Relaxed structures from a DFT study of these cases:
- the reaction Sn* + F* + CH3SH(g) → Sn(SCH3)* + HF(g) at a top Sn atom (originally bonded to 6 F) on SnF4(001)
- the reaction Sn(SCH3)* + 3 F* → Sn vacancy + SnF3(SCH3)(g) at a top Sn atom (originally bonded to 6 F) on SnF4(001)
- the reaction Sn* + 4 F* → Sn vacancy + SnF4(g) at a top Sn atom (originally bonded to 6 F) on SnF4(001)
- the reaction Sn* + 4 F* + CH3SH(g) → Sn vacancy + SnF3(SCH3)(g) + HF(g) at a top Sn atom (originally bonded to 6 F) on SnF4(001)
- the etch reaction SnF4(s) + CH3SH(g) → SnF3(SCH3)(g) + HF(g) of bulk SnF4 (I4/mmm)
- a top Sn atom (originally bonded to 6 F) carrying 1 SCH3 (the surface has 1 F fewer) on SnF4(001)

They can include metastable forms and reference structures, such as a clean host or a free molecule. Learned potentials proposed many of the starting structures, and made any amorphous part.

A slab (1 C, 119 F, 3 H, 1 S and 30 Sn atoms), relaxed in r2SCAN+rVV10 with the first 40 atoms held:
154
Lattice="12.8433 0 0 0.0001 12.8432 0 0 0 30" pbc="T T F"
F 6.421 -0.001 6
F 2.568 1.284 6
F 11.558 2.568 6
F 7.705 3.852 6
F 3.853 5.136 6
F 0 6.421 6
F 8.99 7.705 6
F 5.137 8.99 6
F 1.284 10.274 6
F 10.274 11.558 6
Sn 6.421 -0.001 7.871
F 4.495 0.642 7.851
F 10.916 0.641 7.852
Sn 2.568 1.284 7.872
F 0.641 1.926 7.852
F 7.064 1.926 7.851
Sn 11.558 2.568 7.872
F 3.21 3.21 7.852
F 9.632 3.211 7.852
Sn 7.705 3.852 7.872
F 5.779 4.495 7.852
F 12.201 4.494 7.852
Sn 3.852 5.137 7.872
F 1.926 5.779 7.852
F 8.348 5.779 7.852
Sn -0.001 6.421 7.871
F 4.495 7.063 7.851
F 10.916 7.063 7.852
Sn 8.99 7.705 7.872
F 0.642 8.347 7.852
F 7.063 8.348 7.852
Sn 5.137 8.989 7.872
F 3.21 9.632 7.852
F 9.633 9.632 7.852
Sn 1.284 10.274 7.872
F 5.779 10.916 7.852
F 12.201 10.916 7.852
Sn 10.274 11.558 7.872
F 1.927 12.2 7.852
F 8.348 12.2 7.852
F 6.421 -0.001 9.761
F 12.842 0.001 9.805
F 2.57 1.282 9.761
F 8.98 1.279 9.822
F 5.139 2.558 9.831
F 11.556 2.569 9.761
F 1.285 3.85 9.81
F 7.704 3.851 9.761
F 3.853 5.134 9.761
F 10.273 5.141 9.805
F -0.001 6.421 9.761
F 6.422 6.422 9.809
F 2.568 7.704 9.808
F 8.989 7.708 9.761
F 5.138 8.992 9.762
F 11.559 8.989 9.808
F 1.287 10.274 9.761
F 7.698 10.284 9.827
F 3.865 11.562 9.824
F 10.271 11.559 9.761
Sn -0.001 0 11.695
F 4.506 0.637 11.737
F 10.917 0.641 11.695
Sn 8.989 1.286 11.711
F 0.636 1.928 11.698
F 7.059 1.913 11.728
Sn 5.137 2.567 11.721
F 3.208 3.208 11.706
F 9.629 3.215 11.692
Sn 1.283 3.852 11.7
F 5.781 4.495 11.7
F 12.201 4.498 11.695
Sn 10.275 5.139 11.695
F 1.925 5.778 11.698
F 8.35 5.785 11.7
Sn 6.421 6.422 11.699
F 4.491 7.053 11.696
F 10.918 7.064 11.699
Sn 2.568 7.704 11.698
F 0.64 8.343 11.698
F 7.062 8.348 11.702
Sn 11.559 8.991 11.697
F 3.212 9.628 11.697
F 9.633 9.634 11.695
Sn 7.705 10.276 11.717
F 5.783 10.93 11.741
F 12.211 10.913 11.691
Sn 3.851 11.558 11.713
F 1.925 12.204 11.694
F 8.335 12.207 11.734
F 12.84 -0.001 13.586
F 2.54 1.292 13.636
F 9.025 1.307 13.599
F 5.128 2.595 13.61
F 11.561 2.586 13.629
F 1.277 3.86 13.591
F 7.706 3.854 13.625
F 3.845 5.137 13.643
F 10.276 5.138 13.586
F -0.001 6.413 13.646
F 6.425 6.414 13.59
F 2.56 7.697 13.589
F 9.002 7.72 13.632
F 5.128 8.941 13.624
F 11.561 8.985 13.588
F 1.277 10.265 13.634
F 7.721 10.256 13.606
F 3.814 11.542 13.6
F 10.314 11.538 13.609
F 6.431 0.035 13.813
F 10.941 0.641 15.534
Sn 2.557 1.279 15.527
Sn 11.554 2.572 15.518
Sn 7.708 3.873 15.514
Sn 3.848 5.125 15.532
F 8.352 5.794 15.521
Sn -0.001 6.42 15.534
Sn 8.995 7.716 15.52
F 7.069 8.347 15.548
Sn 5.135 8.972 15.515
F 3.199 9.59 15.548
Sn 1.294 10.265 15.523
F 5.709 10.89 15.508
Sn 10.298 11.557 15.5
F 8.415 12.226 15.525
F 4.456 0.643 15.559
F 0.632 1.936 15.555
F 7.108 1.962 15.639
F 3.188 3.211 15.559
F 9.636 3.236 15.558
F 5.779 4.495 15.555
F 12.204 4.493 15.573
F 1.927 5.782 15.571
F 4.498 7.045 15.562
F 10.916 7.059 15.554
F 0.633 8.346 15.557
F 9.653 9.634 15.567
F 12.212 10.904 15.558
F 1.906 12.197 15.553
Sn 6.427 12.832 15.708
F 2.526 1.283 17.403
F 11.519 2.546 17.394
F 7.726 3.942 17.396
F 3.864 5.111 17.406
F 12.835 6.424 17.407
F 8.988 7.703 17.394
F 5.139 8.973 17.392
F 1.298 10.268 17.397
F 10.299 11.586 17.383
S 6.395 12.636 18.044
H 8.745 0.47 18.061
H 7.644 1.865 18.375
C 7.829 0.808 18.54
H 7.913 0.617 19.609

A slab (1 C, 119 F, 3 H, 1 S and 30 Sn atoms), relaxed in r2SCAN+rVV10 with the first 40 atoms held:
154
Lattice="12.8433 0 0 0.0001 12.8432 0 0 0 30" pbc="T T F"
F 6.421 -0.001 6
F 2.568 1.284 6
F 11.558 2.568 6
F 7.705 3.852 6
F 3.853 5.136 6
F 0 6.421 6
F 8.99 7.705 6
F 5.137 8.99 6
F 1.284 10.274 6
F 10.274 11.558 6
Sn 6.421 -0.001 7.871
F 4.495 0.642 7.851
F 10.916 0.641 7.852
Sn 2.568 1.284 7.872
F 0.641 1.926 7.852
F 7.064 1.926 7.851
Sn 11.558 2.568 7.872
F 3.21 3.21 7.852
F 9.632 3.211 7.852
Sn 7.705 3.852 7.872
F 5.779 4.495 7.852
F 12.201 4.494 7.852
Sn 3.852 5.137 7.872
F 1.926 5.779 7.852
F 8.348 5.779 7.852
Sn -0.001 6.421 7.871
F 4.495 7.063 7.851
F 10.916 7.063 7.852
Sn 8.99 7.705 7.872
F 0.642 8.347 7.852
F 7.063 8.348 7.852
Sn 5.137 8.989 7.872
F 3.21 9.632 7.852
F 9.633 9.632 7.852
Sn 1.284 10.274 7.872
F 5.779 10.916 7.852
F 12.201 10.916 7.852
Sn 10.274 11.558 7.872
F 1.927 12.2 7.852
F 8.348 12.2 7.852
F 0.001 -0.001 9.81
F 6.421 0 9.761
F 2.57 1.283 9.762
F 8.979 1.281 9.831
F 5.142 2.558 9.827
F 11.556 2.567 9.761
F 7.704 3.85 9.761
F 1.281 3.852 9.81
F 3.852 5.134 9.761
F 10.273 5.134 9.812
F -0.001 6.421 9.761
F 6.421 6.42 9.806
F 2.568 7.704 9.806
F 8.99 7.707 9.761
F 5.138 8.992 9.761
F 11.561 8.99 9.805
F 1.287 10.274 9.761
F 7.702 10.284 9.823
F 3.862 11.565 9.829
F 10.273 11.56 9.762
Sn 0 -0.001 11.7
F 4.509 0.637 11.739
F 10.917 0.641 11.7
Sn 8.989 1.283 11.721
F 0.634 1.928 11.7
F 7.058 1.913 11.742
Sn 5.136 2.569 11.716
F 3.206 3.206 11.697
F 9.629 3.212 11.707
Sn 1.282 3.852 11.7
F 5.783 4.495 11.698
F 12.199 4.495 11.7
Sn 10.274 5.136 11.702
F 1.922 5.779 11.699
F 8.35 5.784 11.697
Sn 6.422 6.421 11.696
F 4.493 7.056 11.695
F 10.919 7.063 11.696
Sn 2.569 7.705 11.696
F 0.642 8.344 11.698
F 7.063 8.346 11.693
Sn 11.56 8.989 11.695
F 3.212 9.63 11.696
F 9.635 9.633 11.695
Sn 7.707 10.273 11.712
F 5.785 10.929 11.731
F 12.21 10.912 11.696
Sn 3.854 11.558 11.719
F 1.928 12.204 11.703
F 8.334 12.204 11.733
F 2.537 1.288 13.636
F 9.015 1.29 13.61
F 5.118 2.602 13.603
F 11.554 2.576 13.642
F 1.278 3.858 13.59
F 7.718 3.887 13.636
F 3.841 5.133 13.631
F 10.28 5.143 13.593
F 6.421 6.427 13.587
F 12.836 6.42 13.644
F 2.566 7.704 13.586
F 9.002 7.699 13.633
F 5.131 8.97 13.614
F 11.561 8.986 13.586
F 7.724 10.238 13.601
F 1.293 10.264 13.633
F 3.834 11.541 13.608
F 10.299 11.554 13.613
F 12.839 12.838 13.59
F 6.43 12.822 13.824
Sn 2.553 1.282 15.527
Sn 11.55 2.572 15.531
Sn 7.703 3.867 15.527
Sn 3.845 5.125 15.52
Sn 0 6.42 15.532
F 4.476 7.053 15.532
Sn 8.996 7.712 15.521
F 7.061 8.321 15.548
Sn 5.136 8.964 15.504
F 9.651 9.63 15.546
Sn 1.298 10.266 15.522
F 12.216 10.901 15.537
Sn 10.3 11.555 15.503
F 10.934 0.636 15.556
F 4.464 0.68 15.55
F 0.629 1.932 15.552
F 7.035 1.979 15.551
F 3.186 3.214 15.56
F 9.628 3.214 15.562
F 5.781 4.529 15.552
F 12.194 4.497 15.566
F 1.922 5.777 15.553
F 8.369 5.788 15.564
F 10.919 7.07 15.571
F 0.649 8.342 15.552
F 3.218 9.621 15.557
F 5.801 10.851 15.587
F 1.914 12.196 15.557
F 8.392 12.157 15.583
Sn 6.423 12.839 15.72
F 2.529 1.289 17.403
F 11.544 2.565 17.404
F 7.704 3.896 17.404
F 3.849 5.134 17.395
F 0.004 6.425 17.406
F 8.978 7.754 17.397
F 5.128 8.923 17.387
F 1.292 10.263 17.396
F 10.332 11.536 17.386
S 6.381 0.084 18.062
H 6.563 10.495 18.215
H 8.189 11.287 18.179
C 7.162 11.344 18.53
H 7.169 11.385 19.619

A molecule (1 C, 3 F, 3 H, 1 S and 1 Sn atoms), relaxed in r2SCAN+rVV10:
9
pbc="F F F"
Sn 0.655 1.25 -0.542
F -0.005 1.92 1.113
F 2.5 0.977 -0.176
F 0.628 2.689 -1.777
S -0.565 -0.638 -1.225
C -0.759 -1.418 0.424
H -1.42 -2.265 0.25
H 0.193 -1.778 0.803
H -1.227 -0.737 1.129
